At the DFT-LDA level, a parallel bilayer of GaSe-type AlTe on InSe midway between AbbA BccB and AbbA CaaC stacking (site letters run upward, cations lowercase and anions uppercase, layers constrained to equal in-plane lattice constants) (remark: not checked against measurements) shows a ΔE vs. AbbA BccB stacking of 21.10 meV per unit cell, a d$_{int}$ (distance between the layers' facing atomic planes) of 3.248 Å and a change in electrostatic potential from the bottom vacuum to the top vacuum of 162.9 mV.
According to r2SCAN+rVV10, a parallel bilayer of InSe with its upper layer shifted 5/12 of the cell's long diagonal from AbbA AbbA stacking (sites lettered from the bottom, anions in capitals, AbbA BccB is at 1/3) (remark: not checked against measurements) has a ΔE vs. AbbA BccB stacking of 10.70 meV per unit cell, a d$_{int}$ (distance between the layers' facing atomic planes) of 3.200 Å and a change in electrostatic potential from the bottom vacuum to the top vacuum of -0.1 mV.
At the optB86b-vdW level, a bilayer of GaSe-type In2SSe (S-In-In-Se from the bottom) on InSe in AbbA AbbA stacking (sites lettered from the bottom, anions in capitals, strained to a common lattice) (remark: not checked against measurements; sensitive to the choice of valence shells) shows a ΔE vs. AbbA BccB stacking of 95.30 meV per unit cell and a d$_{int}$ (distance between the layers' facing atomic planes) of 3.725 Å.